Computed values

Crystal  Space group  Theory  Result
tetragonal Mg4Pd5Al  P4/mmm  r²SCAN  shortest Pd–Al distance 2.61 Å; shortest Mg–Pd distance 2.73 Å
monoclinic RbTmBr4  C2/c  r2SCAN+rVV10  shortest Tm–Br distance 2.67 Å; shortest Rb–Br distance 3.35 Å
monoclinic Sr3Pd3Al  C2/m  r²SCAN  shortest Pd–Al distance 2.56 Å; closest Pd–Pd contact distance 2.76 Å; shortest Sr–Pd distance 3.08 Å
Zr2Pd2GaSb  I-42d  r²SCAN  shortest Zr–Pd distance 2.65 Å; shortest Pd–Ga distance 2.70 Å; shortest Pd–Sb distance 2.73 Å
monoclinic Ag3IrBr2Cl6  C2/m  r2SCAN+rVV10  shortest Ir–Cl distance 2.31 Å; shortest Ag–Br distance 2.61 Å
Fe5Rh6Zn  Immm  r²SCAN  shortest Fe–Rh distance 2.58 Å; shortest Rh–Zn distance 2.60 Å
tetragonal SrNdH5  I41md  r²SCAN  shortest Nd–H distance 2.35 Å; closest H–H contact distance 2.42 Å; shortest Sr–H distance 2.47 Å
Ca5Au6Ga4  Cm  r²SCAN  shortest Au–Ga distance 2.56 Å; shortest Ca–Au distance 3.06 Å; shortest Ca–Ga distance 3.09 Å